Calculated properties

r2SCAN+rVV10 predicts that I4̄2d CuAlSe₂ (101) on top of I4̄2d ZnGeAs₂ (101), lattice match 2 (remark: this method missed its lab check) has a valence band step from the substrate to the film of -0.73 eV and a conduction band step from the substrate to the film of 0.20 eV.
r2SCAN+rVV10 with HSE06 band edges predicts that P6₃mc CdS (0001)A on top of R3̄ NiTiO₃ (0001) has a valence band step from the substrate to the film of 0.55 eV and a conduction band step from the substrate to the film of -1.43 eV.
r2SCAN+rVV10 with HSE06 band edges gives Fm-3m SrSe(100) on Fm-3m Na2Te(111) a valence band step from the substrate to the film of -0.24 eV and a conduction band step from the substrate to the film of -0.02 eV.
r2SCAN+rVV10 with HSE06 band edges predicts that P2₁/c XeF₃ (101̄) on top of P6₃/mmc BN (0001) has a valence band step from the substrate to the film of -2.43 eV and a conduction band step from the substrate to the film of -3.71 eV.
r2SCAN+rVV10 with HSE06 band edges predicts that Cmm2 V₂MoO₈ (010) on top of R3̄m RbTmS₂ (101̄4) (remark: 4f levels left out) has a valence band step from the substrate to the film of -1.56 eV and a conduction band step from the substrate to the film of -2.80 eV.
r2SCAN+rVV10 with HSE06 band edges gives C2/c Nb2O5(100) on R-3 MgTiO3(01-12) a valence band step from the substrate to the film of 0.43 eV and a conduction band step from the substrate to the film of -0.73 eV.
HSE06 gives P4̄m2 AlInP₂ (100) [zincblende (110)] on top of F4̄3m CuBr (110) (remark: this method missed its lab check) a valence band step from the substrate to the film of 0.10 eV and a conduction band step from the substrate to the film of 0.10 eV.
r2SCAN+rVV10 with HSE06 band edges predicts that F4̄3m YNiBi (110) on top of Pnma Sb₂S₃ (100) has a valence band step from the substrate to the film of 1.04 eV and a conduction band step from the substrate to the film of -0.52 eV.
r2SCAN+rVV10 with HSE06 band edges predicts that R-3m LaSb5O12(10-11) on P63mc InN(10-10) has a valence band step from the substrate to the film of -0.96 eV and a conduction band step from the substrate to the film of 3.06 eV.
r2SCAN+rVV10 with HSE06 band edges predicts that P63mc BeO(0001)A on P2/c InNbO4(010) has a valence band step from the substrate to the film of -2.13 eV and a conduction band step from the substrate to the film of 2.59 eV.
r2SCAN+rVV10 with dielectric-dependent hybrid r2SCAN band edges gives F-43m CdSe(110) on P-4m2 InGaSb2(100) [zincblende (110)], fit 3 (remark: this method missed its lab check) a valence band step from the substrate to the film of -1.71 eV and a conduction band step from the substrate to the film of -0.01 eV.
HSE06 predicts that I4̄2d CuInS₂ (101) on top of I4̄2d ZnSiAs₂ (101), lattice match 2 (remark: this method missed its lab check) has a valence band step from the substrate to the film of 0.01 eV and a conduction band step from the substrate to the film of -0.49 eV.
r2SCAN+rVV10 with HSE06 band edges predicts that Fm3̄m Li₂S (110) on top of Pca2₁ HfO₂ (110) has a valence band step from the substrate to the film of 1.25 eV and a conduction band step from the substrate to the film of -0.47 eV.
r2SCAN+rVV10 with HSE06 band edges predicts that P4̄m2 AlInP₂ (001) [zincblende (100)] on top of P4/nmm ThOSe (001) has a valence band step from the substrate to the film of 0.63 eV and a conduction band step from the substrate to the film of 1.50 eV.
r2SCAN+rVV10 with HSE06 band edges gives R3̄m BaGeF₆ (101̄0) on top of Fd3̄m C (100) a valence band step from the substrate to the film of -4.05 eV and a conduction band step from the substrate to the film of -0.80 eV.
r2SCAN+rVV10 with dielectric-dependent hybrid r2SCAN band edges gives F4̄3m CuCl (110) on top of F4̄3m GaP (110) (remark: not checked against measurements) a valence band step from the substrate to the film of -0.55 eV and a conduction band step from the substrate to the film of 0.19 eV.